{"compound": "bare surface of amorphous InGaZnO₄", "system": "reaction ZnEt2 → ZnEt* + Et* (dissociative adsorption), 1.16 nm² supercell", "method": "r2SCAN+rVV10", "remark": "one patch of a glass that a learned potential made; charges from the smooth valence density", "total Bader charge of the atoms that came from the gas, with the products adsorbed [e]": 0.33}